DFT results

Calculations on the neutral Ga vacancy (site 1 of 7) in triclinic InGa<sub>7</sub>Te<sub>2</sub>Se<sub>6</sub> [P1] (simulation box of 32 atoms) with PBEsol+D3(BJ) (remark: doubtful) yield a net magnetic moment of the simulation cell (spin only) of 0.002 μ_B and a highest spin moment of any atom of 0.000 μ_B.
Calculations on a Ge atom occupying a N lattice site in rhombohedral MnCN<sub>2</sub> [R-3m] (1/16 substitution) with r2SCAN+rVV10 yield a net magnetic moment of the simulation cell (spin only) of 1 μ_B and a highest spin moment of any atom of 4.357 μ_B.
With MS1, we obtain for the neutral B vacancy (site 1 of 2) in trigonal Ga<sub>2</sub>BP<sub>3</sub> [P3m1] (simulation box of 48 atoms) (remark: doubtful: the moment doesn't fit the electron count, so bands are partly filled on this k-mesh) a net magnetic moment of the simulation cell (spin only) of 0.556 μ_B and a highest spin moment of any atom of 0.066 μ_B.
Calculations on N substituting for O in Rb2BaO2 [C2/m] (1 in 14) with vdW-DF-cx (remark: doubtful: the moment doesn't fit the electron count, so bands are partly filled on this k-mesh) yield a net magnetic moment of the simulation cell (spin only) of 1.169 μ_B and a highest spin moment of any atom of 1.054 μ_B.
Calculations on a neutral Lu vacancy in Lu2Ge2O7 [C2/m] (33-atom cell) with r2SCAN+rVV10 yield a net magnetic moment of the simulation cell (spin only) of 3 μ_B and a highest spin moment of any atom of 0.534 μ_B.
Calculations on a neutral F vacancy (site 2 of 2) in CsH4MnO2F4 [C2/c] (24-atom cell) with LDA+U yield a net magnetic moment of the simulation cell (spin only) of 9 μ_B and a highest spin moment of any atom of 4.642 μ_B.
With MS0, we obtain for a Pt atom occupying a Si lattice site (site 1 of 2) in triclinic SiO<sub>2</sub> [P-1] (1/12 substitution) a net magnetic moment of the simulation cell (spin only) of 1.999 μ_B and a highest spin moment of any atom of 0.915 μ_B.
Calculations on a Cl atom occupying an O lattice site in kusachiite (Bi<sub>2</sub>CuO<sub>4</sub>) (1/16 substitution) with r2SCAN+D4 (remark: not the ground state) yield a net magnetic moment of the simulation cell (spin only) of 3 μ_B and a highest spin moment of any atom of 0.570 μ_B.
With PBEsol, we obtain for the neutral In vacancy (site 1 of 2) in tetragonal CrAu<sub>12</sub>In<sub>3</sub> [P4/mmm] (simulation box of 32 atoms) (remark: doubtful) a net magnetic moment of the simulation cell (spin only) of 8.319 μ_B.
Calculations on a neutral P-on-Al antisite defect (site 1 of 2) in trigonal In<sub>4</sub>Al<sub>2</sub>P<sub>3</sub>As<sub>3</sub> [P3m1] (simulation box of 48 atoms) with PBEsol (remark: doubtful) yield a net magnetic moment of the simulation cell (spin only) of 0.166 μ_B and a highest spin moment of any atom of 0.012 μ_B.
With DSH, we obtain for an Y atom occupying a Nb lattice site in ζ-Nb<sub>2</sub>O<sub>5</sub> (x_Y = 12.5%) a net magnetic moment of the simulation cell (spin only) of 2 μ_B and a highest spin moment of any atom of 0.765 μ_B.
Calculations on the neutral Mn vacancy (site 2 of 3) in rhombohedral Mn<sub>3</sub>WO<sub>6</sub> [R3] (simulation box of 40 atoms) with TASK yield a net magnetic moment of the simulation cell (spin only) of 17 μ_B and a highest spin moment of any atom of 4.595 μ_B.
With HSE06, we obtain for a Cd atom occupying a Bi lattice site in tetragonal MnBi<sub>2</sub>S<sub>4</sub> [I4<sub>1</sub>/amd] (1/8 substitution) (remark: doubtful) a net magnetic moment of the simulation cell (spin only) of 0.500 μ_B and a highest spin moment of any atom of 4.358 μ_B.
With LDA, we obtain for a W atom occupying a Si lattice site in thortveitite-type In<sub>2</sub>Si<sub>2</sub>O<sub>7</sub> (x_W = 25%) (remark: doubtful: the moment doesn't fit the electron count, so bands are partly filled on this k-mesh) a net magnetic moment of the simulation cell (spin only) of 1.741 μ_B and a highest spin moment of any atom of 1.105 μ_B.
With PBEsol, we obtain for a neutral Tl interstitial in cubic MgTlF<sub>3</sub> [Pm-3m] (simulation box of 40 atoms) (remark: doubtful) a net magnetic moment of the simulation cell (spin only) of 0.481 μ_B and a highest spin moment of any atom of 0.079 μ_B.
With BEEF-vdW, we obtain for Mn substituting for Zn in Cu2ZnGeTe4 [I-4] (1 in 4) (remark: doubtful: the moment doesn't fit the electron count, so bands are partly filled on this k-mesh) a net magnetic moment of the simulation cell (spin only) of 4.883 μ_B and a highest spin moment of any atom of 4.105 μ_B.
Calculations on a neutral Rh interstitial in rhombohedral HgRhF<sub>6</sub> [R-3] (simulation box of 32 atoms) with LDA yield a net magnetic moment of the simulation cell (spin only) of 1 μ_B and a highest spin moment of any atom of 0.229 μ_B.
Calculations on a Ru atom occupying an Ag lattice site (site 2 of 2) in monoclinic Ag<sub>2</sub>ZnSiO<sub>4</sub> [Pc] (x_Ru = 12.5%) with r²SCAN yield a net magnetic moment of the simulation cell (spin only) of 3.074 μ_B.
Calculations on a neutral Ti vacancy in TiVO3 [R3c] (40-atom cell) with r²SCAN yield a net magnetic moment of the simulation cell (spin only) of 1.998 μ_B and a highest spin moment of any atom of 2.138 μ_B.
With HLE17, we obtain for an Ag atom occupying a Ge lattice site in eulytine-type Bi<sub>4</sub>Ge<sub>3</sub>O<sub>12</sub> (1/6 substitution) a net magnetic moment of the simulation cell (spin only) of 0.999 μ_B and a highest spin moment of any atom of 0.086 μ_B.
Calculations on a Nb atom occupying a Zn lattice site in wurtzite ZnO [P6<sub>3</sub>mc] (1/18 substitution) with PBEsol (remark: doubtful: the moment doesn't fit the electron count, so bands are partly filled on this k-mesh) yield a net magnetic moment of the simulation cell (spin only) of 1.442 μ_B and a highest spin moment of any atom of 0.944 μ_B.
With PBEsol, we obtain for a C atom occupying a N lattice site (site 5 of 7) in rhombohedral Al<sub>3</sub>B<sub>4</sub>N<sub>7</sub> [R3m] (x_C = 4.76%) a net magnetic moment of the simulation cell (spin only) of 0.999 μ_B and a highest spin moment of any atom of 0.231 μ_B.
Calculations on a S atom occupying a Cl lattice site (site 2 of 4) in rhombohedral AgCl [R3m] (1/16 substitution) with DD-RSH-CAM (remark: doubtful) yield a net magnetic moment of the simulation cell (spin only) of 1 μ_B.
With HSE06, we obtain for the neutral K vacancy in cubic ordered Rb<sub>0.75</sub>K<sub>0.25</sub>H [Pm-3m] (simulation box of 32 atoms) (remark: doubtful) a net magnetic moment of the simulation cell (spin only) of 1 μ_B.
With HSE06, we obtain for Ni substituting for Mn (site 1 of 2) in Mn3FeS6 [R-3] (1 in 9) (remark: doubtful) a net magnetic moment of the simulation cell (spin only) of 36 μ_B and a highest spin moment of any atom of 4.230 μ_B.
With BEEF-vdW, we obtain for a W atom occupying an Al lattice site in 2H delafossite AgAlO<sub>2</sub> (1/8 substitution) (remark: doubtful: the moment doesn't fit the electron count, so bands are partly filled on this k-mesh) a net magnetic moment of the simulation cell (spin only) of 2.424 μ_B and a highest spin moment of any atom of 1.594 μ_B.
With r²SCAN, we obtain for a Ta atom occupying a Mo lattice site in monoclinic Sr<sub>2</sub>CaMoO<sub>6</sub> [P2<sub>1</sub>/c] (1/4 substitution) a net magnetic moment of the simulation cell (spin only) of 1 μ_B and a highest spin moment of any atom of 0.194 μ_B.
With WC, we obtain for a Se atom occupying an I lattice site in rhombohedral Cs<sub>2</sub>ScTlI<sub>6</sub> [R-3] (1/18 substitution) a net magnetic moment of the simulation cell (spin only) of 1 μ_B and a highest spin moment of any atom of 0.498 μ_B.
With r²SCAN, we obtain for Co substituting for Ru (site 1 of 2) in Ca2Ru2O7 [Imma] (1 in 8) (remark: doubtful) a net magnetic moment of the simulation cell (spin only) of 20.57 μ_B.
With PBEsol, we obtain for the neutral Cl vacancy in cubic ordered CsCl<sub>0.75</sub>Br<sub>0.25</sub> [Pm-3m] (simulation box of 32 atoms) a net magnetic moment of the simulation cell (spin only) of 1 μ_B and a highest spin moment of any atom of 0.021 μ_B.
With PBEsol, we obtain for a neutral C-on-Cl antisite defect (site 1 of 3) in tetragonal Sr<sub>6</sub>CSeCl<sub>6</sub> [P4/mmm] (simulation box of 28 atoms) a net magnetic moment of the simulation cell (spin only) of 3 μ_B and a highest spin moment of any atom of 0.434 μ_B.
Calculations on P substituting for Ge in Sr3GeN3 [R-3] (1 in 6) with PBEsol (remark: doubtful: the cell isn't fully relaxed) yield a net magnetic moment of the simulation cell (spin only) of 0.000 μ_B and a highest spin moment of any atom of 0.000 μ_B.